Calculated properties

GGA-PBEsol run on Al₃Sc(111)/WC-type TaN(0001) CSL heterointerface (Ta-terminated TaN) with interstitial N, areal solute density 1/0.87 nm⁻², commensurate 1:4 surface cells, θ = 0°, ε(TaN) = -1.6%, -1.6% (remark: not checked against measurements; an idealized interface, with no sites tried inside the TaN) finished: minimum segregation energy over all sites, referenced to an interstitial site in bulk Al₃Sc (negative = attractive) = -0.52 eV